First-principles data

When an O atom (bonded to 2 Ga and 1 Zn; 2.87 Å from the defect) at an O vacancy holding one H (charge -1; as H on metal; the missing O was bonded to 2 In, 1 Ga and 1 Zn; nearest metals In at 1.9 Å, Ga at 1.9 Å, Zn at 2.0 Å, In at 2.7 Å and Ga at 3.6 Å) in InGaZnO4 quenched into the amorphous state at 270 K ps⁻¹ is calculated with LAK on r²SCAN geometries (remark: such values missed their lab check; a learned potential made the glass; it may ionize in a larger cell; metals trap two of the electrons, and in HSE06 such forms are almost never as stable as charge +1), the ¹⁷O quadrupolar coupling constant C_Q is 5.33 MHz.